mBEEF run on Al₈Ga₂V [P1̄], substitutional thallium on the gallium site, 1 in 6 finished: electronic DOS in a window of about ±0.4 eV centered on the Fermi energy = 0.413 states/eV per atom
r²SCAN+D3(BJ)+SOC run on Sn2S3Te [P3m1], Se substituting for S (site 3 of 6), 1 in 18 finished: electronic DOS in a window of about ±0.4 eV centered on the Fermi energy = 0.201 states/eV per atom
HSE06 run on Ti₂S₃ [R3̄], substitutional ruthenium on the titanium site (site 2 of 3), 1 in 12 finished: electronic DOS in a window of about ±0.4 eV centered on the Fermi energy = 0.330 states/eV per atom
r²SCAN+rVV10+SOC run on Zn₂IrMg [I4/mmm], substitutional rhodium on the iridium site, 1 in 9 finished: electronic DOS in a window of about ±0.4 eV centered on the Fermi energy = 0.346 states/eV per atom
BEEF-vdW run on Ti₅Te [Cmmm], neutral oxygen interstitial, 36-atom cell finished: electronic DOS in a window of about ±0.4 eV centered on the Fermi energy = 1.264 states/eV per atom
r2SCAN run on RhIrFeV [I4̄m2] (remark: doubtful) finished: electronic DOS in a window of about ±0.4 eV centered on the Fermi energy = 0.753 states/eV per atom, maximum spin magnetic moment on a single atom = 3.152 μ_B
LDA run on Mg2NiIn8 [P4/mmm], neutral B interstitial, 33-atom cell finished: electronic DOS in a window of about ±0.4 eV centered on the Fermi energy = 0.423 states/eV per atom
vdW-DF-cx run on Cu₃SrO₄ [Pm3̄n], neutral copper-site vacancy, 32-atom cell finished: electronic DOS in a window of about ±0.4 eV centered on the Fermi energy = 0.408 states/eV per atom
HSE06 run on GaHf₄C₂Se [P6̄m2], neutral carbon-site vacancy, 32-atom cell finished: electronic DOS in a window of about ±0.4 eV centered on the Fermi energy = 0.245 states/eV per atom
LDA run on V₂Ti₄C₃N₃ [P4mm], neutral vanadium-site vacancy (next to 5 C and 1 N), 48-atom cell finished: electronic DOS in a window of about ±0.4 eV centered on the Fermi energy = 0.397 states/eV per atom
r2SCAN run on CuCoCaGe₂ [I4̄m2], neutral germanium-on-copper antisite, 25-atom cell finished: electronic DOS in a window of about ±0.4 eV centered on the Fermi energy = 0.435 states/eV per atom, spin polarization ratio near the Fermi energy = -24.76 %, maximum spin magnetic moment on a single atom = 1.373 μ_B
r2SCAN run on Ni₇Co [P6̄m2], neutral carbon interstitial, 24-atom cell finished: electronic DOS in a window of about ±0.4 eV centered on the Fermi energy = 1.228 states/eV per atom, spin polarization ratio near the Fermi energy = -72.80 %, maximum spin magnetic moment on a single atom = 2.053 μ_B
r2SCAN run on Cu3Au-type Ni₃Mn, substitutional titanium on the manganese site, 1 in 8 finished: electronic DOS in a window of about ±0.4 eV centered on the Fermi energy = 0.607 states/eV per atom, spin polarization ratio near the Fermi energy = -26.40 %, total magnetization of the cell = 38.91 μ_B, maximum spin magnetic moment on a single atom = 3.658 μ_B
PBEsol run on Al₂CuNiPt₂Ti₂ [P4̄m2] finished: electronic DOS in a window of about ±0.4 eV centered on the Fermi energy = 0.618 states/eV per atom
PBEsol run on CoRh₃ [P6₃/mmc], neutral rhodium-on-cobalt antisite, 24-atom cell finished: electronic DOS in a window of about ±0.4 eV centered on the Fermi energy = 1.393 states/eV per atom, spin polarization ratio near the Fermi energy = 6.21 %, total magnetization of the cell = 16.02 μ_B, maximum spin magnetic moment on a single atom = 1.952 μ_B
HSEsol run on Sc₃Si [Pnma], neutral scandium-site vacancy (12-fold site), 32-atom cell finished: electronic DOS in a window of about ±0.4 eV centered on the Fermi energy = 0.815 states/eV per atom
HSE06 run on Ag₃ZrSc₄ [P4/mmm] finished: electronic DOS in a window of about ±0.4 eV centered on the Fermi energy = 0.765 states/eV per atom
r²SCAN+rVV10 run on Mo₂Nb₂TaSi₁₀ [Fmmm] finished: electronic DOS in a window of about ±0.4 eV centered on the Fermi energy = 0.262 states/eV per atom
BEEF-vdW run on AuPt₅Ca₆ [Immm], neutral oxygen interstitial, 24-atom cell finished: electronic DOS in a window of about ±0.4 eV centered on the Fermi energy = 0.246 states/eV per atom
r2SCAN run on Zn₅Rh₅Sr₂ [Pmmm], neutral boron interstitial, 24-atom cell finished: electronic DOS in a window of about ±0.4 eV centered on the Fermi energy = 0.492 states/eV per atom
PBEsol run on L21 AlCo₂Ti, substitutional tungsten on the aluminum site, 1 in 8 finished: electronic DOS in a window of about ±0.4 eV centered on the Fermi energy = 0.671 states/eV per atom, spin polarization ratio near the Fermi energy = 33.07 %, total magnetization of the cell = 10.74 μ_B, maximum spin magnetic moment on a single atom = 0.789 μ_B
PBEsol run on FeCu2Al4 [I4/mmm] finished: electronic DOS in a window of about ±0.4 eV centered on the Fermi energy = 0.482 states/eV per atom, VRH shear modulus G = 75.36 GPa, VRH Young's modulus = 189.4 GPa, single-crystal elastic constant C11 = 243.1 GPa, single-crystal elastic constant C12 = 49.86 GPa, single-crystal elastic constant C13 = 89.96 GPa
TM run on Sn₄La₁₀O₃ [I4/mmm], neutral lanthanum-site vacancy (site 3 of 4), 34-atom cell finished: electronic DOS in a window of about ±0.4 eV centered on the Fermi energy = 0.841 states/eV per atom
r2SCAN run on Nb9NiPt17 [Imm2] finished: electronic DOS in a window of about ±0.4 eV centered on the Fermi energy = 0.545 states/eV per atom
r²SCAN+SOC run on PtRu₆Nb₅ [C2/m] finished: electronic DOS in a window of about ±0.4 eV centered on the Fermi energy = 0.679 states/eV per atom
rev-vdW-DF2 run on AgPt₉Mg₂ [P4/mmm], substitutional copper on the magnesium site, 1 in 4 finished: electronic DOS in a window of about ±0.4 eV centered on the Fermi energy = 0.818 states/eV per atom
r²SCAN+SOC run on WTiHfGe₆ [P2], neutral titanium-on-tungsten antisite, 36-atom cell finished: electronic DOS in a window of about ±0.4 eV centered on the Fermi energy = 0.302 states/eV per atom
LDA run on beta-W-type InNb₃ finished: electronic DOS in a window of about ±0.4 eV centered on the Fermi energy = 1.353 states/eV per atom
r2SCAN run on AgCo₄Se₈ [F4̄3m] finished: electronic DOS in a window of about ±0.4 eV centered on the Fermi energy = 0.533 states/eV per atom
PBEsol run on B8 AlP finished: electronic DOS in a window of about ±0.4 eV centered on the Fermi energy = 0.200 states/eV per atom
HSE06+D3(BJ) run on TaZrHfS₆ [P312] finished: electronic DOS in a window of about ±0.4 eV centered on the Fermi energy = 0.337 states/eV per atom
r2SCAN run on Ga₂Al₂N₂PSb [Amm2] finished: electronic DOS in a window of about ±0.4 eV centered on the Fermi energy = 0.142 states/eV per atom, mixing energy relative to Ga₄N₂PSb and Al₄N₂PSb in the Amm2 structure = 7.366 meV/atom